## Cd1 P1 S1 Se2 (space group C2/m), 2D sheet, N = 2 layers
LDA+SOC results
electron effective mass: 0.17 mₑ